Simulation summary

Ca7RuN6 (Pbcn, No. 60) | DFT-r2SCAN | mean Bader charge on calcium atoms 1.38 e | mean Bader charge on ruthenium atoms 1.02 e | mean Bader charge on nitrogen atoms -1.78 e
Co3ZnIn2 (P4/mmm) | DFT-r2SCAN | mean Bader charge on cobalt atoms -0.21 e | mean Bader charge on zinc atoms 0.09 e | mean Bader charge on indium atoms 0.27 e